Simulation summary

Calculations on an O atom (bonded to 2 Ga and 1 Zn; 3.21 Å from the defect) at interstitial H (charge -1; as a hydroxyl; nearest metals Ga at 2.5 Å, Ga at 2.5 Å, Zn at 2.5 Å, Zn at 2.6 Å and Zn at 2.8 Å) in amorphous Ga-Zn oxide (Ga:Zn = 1:1) with LAK on r2SCAN geometries (remark: such values missed their lab check; a learned potential made the glass; metals trap two of the electrons, and in HSE06 such forms are almost never as stable as charge +1) yield a quadrupole coupling C_Q of ¹⁷O of 5.26 MHz.

With r2SCAN+rVV10, we obtain for ZrO2 in the polar orthorhombic Pca2_1 phase ((001) film, biaxial strain ε = -1%, uniform switching, tetragonal pathway) (remark: not checked against measurements) a switching barrier of 45.2 meV per formula unit and a spontaneous polarization (half the charge switched along c) of 57.2 μC/cm².

With HISS, we obtain for an O-vacancy defect with NH added, near the a-HfO2/a-In2O3 heterointerface (at a depth of 6.5 Å in amorphous In2O3 from interface 1) (remark: one site in one model; a lower structure may be missing; the passivant doesn't stay bonded at the defect; not checked against measurements) a passivation reaction energy (negative if exothermic) exchanging atoms with N2 molecules and H2 molecules (Fermi level at mid-gap of amorphous In2O3) of 0.74 eV and a passivation reaction energy (negative if exothermic) from NH3, releasing H2 (Fermi level at mid-gap of amorphous In2O3) of 1.97 eV.

Calculations on Na migration by the vacancy mechanism in NiSi (Pnma) (on Si's site, paired with a vacancy of Si, axes b < a < c) with r2SCAN yield a Bader charge of Na (in the lowest state) of 0.76 e, a magnetic moment of Na (in the lowest state) of 0.0 μB, a relaxation volume (in the lowest state) of -1.2 Å³, a shortest Na-Ni distance (in the lowest state) of 2.48 Å and a shortest Na-Si distance (in the lowest state) of 2.72 Å.

With r2SCAN+rVV10, we obtain for Zr(NEtMe)4 adsorbed on Si(100)-(2×1), with one H on each dimer atom (molecular adsorption, coverage 0.42 nm⁻²) (remark: not checked against measurements) an adsorption energy (negative if bound) of -0.71 eV.

With HSE06, we obtain for an N dangling bond bonded to two Si, close to the interface of Si3N4 on (001) Si (at a depth of 1.4 Å in amorphous Si3N4 from interface 2) (remark: one site in one model; one charge is only metastable; the glass itself may hold the carrier; this method missed its lab check) a transition level above valence band of Si (0/-1) of -0.32 eV.

With PBE0-D3(BJ)//ωB97X-D3(BJ), we obtain for the gas-phase dissociative ionization e⁻ + Ti(NEtMe)3 → Ti(NEtMe)2 + NEtMe⁺ (rearranged) + 2 e⁻ (remark: not checked against measurements) a thermochemical threshold energy at 0 K of 8.65 eV.

With r2SCAN-D4//ωB97X-D3(BJ), we obtain for the gas-phase dissociative ionization e⁻ + Cu(acac)(PH3) → Cu(PH3)⁺ + acac + 2 e⁻ (acac: acetylacetonato) (remark: not checked against measurements) a thermochemical threshold energy at 0 K of 10.49 eV.

With r2SCAN, we obtain for WSi2 (I4/mmm, tetragonal) (C11b, tension ∥ [001] plus a constant hydrostatic stress σh = 2 GPa (tensile), other σij relaxed, σ and ε referenced to the state under σh alone) (remark: past the first instability in r2SCAN) a stiffness of the softest long-wavelength acoustic wave (at 10% tensile strain) of 93.5 GPa and a stiffness of the softest long-wavelength acoustic wave (at 12.5% tensile strain) of 56.4 GPa.

Calculations on the gas-phase reaction Sc(OiPr)3 + NH3 → Sc(NH2)(OiPr)2 + iPrOH with PBE0-D3(BJ) (remark: not checked against measurements; the saddle lies below the separated products; the reactants first form a complex; the barrier from the reactants' complex may be much higher) yield an activation enthalpy at 298 K (one step, from separated reactants) of -36.8 kJ/mol and an activation entropy at 298 K and 1 bar (one step, from separated reactants) of -187 J/(mol K).

Calculations on the third transition state in the aqueous cleavage of the Si-N bond of Si(NH2)F2-N(SiH3)2 (a cluster model of silicon nitride) by HF with H3O⁺ (3 further explicit waters, etchant at 1 mol/L, its parts already together, associative path; at this point: H transfer) with B3LYP-D4/C-PCM yield a Si-N distance (bond to the leaving group) of 1.906 Å and a magnitude of the imaginary frequency of 519 cm-1.

With r2SCAN+rVV10, we obtain for the reaction Ga* + 3 F* + 2 SiCl4(g) → GaFCl2(g) + 2 SiFCl3(g) at the added Ga atom (originally bonded to 6 F) on GaF3(01-12) with one added GaF3 unit (2.01 nm² cell) (remark: this method missed its lab check on which materials etch) an overall reaction energy per atom removed of 1.12 eV.

Calculations on Ni4HfP2 (P42/mnm, tetragonal) (structure optimized with r2SCAN) with r2SCAN + Boltzmann transport with a constant relaxation time (remark: this method missed its lab check on Hall coefficients for a constant mean free path) yield an ordinary weak-field Hall coefficient at 295 K (negative if electron-like) (field along a) of 1.19 ×10⁻¹⁰ m³/C, an ordinary weak-field Hall coefficient at 295 K (negative if electron-like) (field along c) of 2.75 ×10⁻¹⁰ m³/C and an ordinary weak-field Hall coefficient at 295 K (negative if electron-like) (averaged over directions) of 1.71 ×10⁻¹⁰ m³/C.

Calculations on defect complex of Al_Ga and H near the interface of amorphous Al2O3 on amorphous InGa3Zn2O8 (at a depth of 0.3 Å in amorphous InGa3Zn2O8 from interface 1) with HSE06 (remark: one site in one model; not checked against measurements) yield a binding energy (positive if bound) relative to interstitial H 5.5 Å into the amorphous InGa3Zn2O8 (Fermi level at the VBM of amorphous InGa3Zn2O8) of -0.04 eV, a binding energy (positive if bound) relative to interstitial H 5.5 Å into the amorphous InGa3Zn2O8 (Fermi level at mid-gap of amorphous InGa3Zn2O8) of -0.04 eV and a binding energy (positive if bound) relative to interstitial H 5.5 Å into the amorphous InGa3Zn2O8 (Fermi level at the CBM of amorphous InGa3Zn2O8) of -0.04 eV.

With rev-vdW-DF2//r2SCAN+rVV10, we obtain for the reaction HfCp2Me2 → Hf(C5H5)2Me* + Me* (with further changes of bonds; HfCp2Me2 = bis(cyclopentadienyl)dimethylhafnium) on pristine C54-TiSi2(001) (1.57 nm² surface unit cell) (remark: r2SCAN+rVV10 missed its lab check on barriers; a lower path may exist; the slab has a lower form) a transition-state energy (relative to the separated reactants) of -0.76 eV.

Calculations on a two-atom system of uncharged Ne and Ca in free space (vs. Ecm, classical scattering on the repulsive part of V(r), lowest state found) with scalar-relativistic r2SCAN (remark: not checked against measurements) yield a momentum-transfer cross section (at 100 eV) of 2.62 Å², a momentum-transfer cross section (at 300 eV) of 1.38 Å², a momentum-transfer cross section (at 1000 eV) of 0.651 Å² and a momentum-transfer cross section (at 3000 eV) of 0.265 Å².